Calculated properties

r2SCAN on r2SCAN+rVV10 geometries gives a surface Cu atom (bonded to 9 Cu, and to Cl of the adsorbate; level with the adsorbate-free surface's top heavy atom; one of 6 alike) beside reacted SO2Cl2 (split into O2S (on Cu) and 2 × Cl (on Cu)) on bare Cu(111) (coverage 1.14 per nm²) (remark: other products may be lower) a net Bader charge of the copper atom in the ground state of 0.14 e, a QTAIM charge of Cu in the presence of the core hole, including the hole's charge of 0.63 e and a highest minus lowest initial-state Cu 2p3/2 core-level shift (CLS) among like atoms of 0.06 eV.